- Al5As4GaP2 [Cm]: DFT (PBE) (remark: doubtful) effective mass of electrons 0.33 m_e
- CaO14Sn3Ta4 [R-3m]: SCAN effective mass of electrons 0.85 m_e
- CsMoO8ScW [P3m1]: DFT (r2SCAN) effective mass of electrons 1.26 m_e
- Cl4Nb [C2/m]: DFT (LDA) effective mass of electrons 2.05 m_e
- ordered InTe0.5Se0.5 [Pmn2_1], sheet, 1-layer: r2SCAN+D3(BJ) effective mass of electrons 0.20 m_e
- Ca2AsCl [P3m1]: DFT (PBE) (remark: doubtful) effective mass of electrons 0.32 m_e
- 2H-Te2W, sheet, 2L: LDA (VWN) effective mass of electrons 0.46 m_e
- Mo2Se3Te3W [Cm]: r2SCAN+D3(BJ) (remark: doubtful) effective mass of electrons 0.58 m_e
- MoO8Ta2, sheet: DFT (PBE) effective mass of electrons 1.18 m_e
- S3Sb2 [R-3m], sheet, 2L: LDA (VWN) effective mass of electrons 0.14 m_e
- Cd4MgO6Zn [Cm]: DFT (PBE) (remark: doubtful: the gap is so narrow that the bands may be inverted) effective mass of electrons 0.08 m_e
- Al2GaIn3Se4Te2, sheet: DFT (PBEsol) effective mass of electrons 0.21 m_e